Computed values

bare (111)-oriented Ir, band of the antisymmetric deformation of CH3 bonded to Ir (2 modes per cell) at the reacting site before the step Me* + H* → CH4 (earlier: CH4 dissociates at a bond to H), 1.0 nm² cell by DFT (PBEsol) (remark: such values missed their lab check in r2SCAN+rVV10) -> harmonic wavenumber (intensity-weighted mean) 1350 cm-1
wurtzite Al0.67Sc0.33N(0001) film sandwiched between two Pt(111) electrodes under short-circuit boundary conditions, 8 cation planes thick, ordered alloy with zigzag chains of the rarer cation, fcc Pt strained to fit the film, abrupt single-domain model, polarized from bottom to top, with one added N atom in the bottom electrode, one per 55 Å², neutral cell, planes counted from the interface that the polarization points away from by r2SCAN+rVV10 (remark: not checked against measurements) -> out-of-plane polar cation-anion offset in cation plane 7 0.51 Å, out-of-plane polar cation-anion offset in cation plane 8 0.56 Å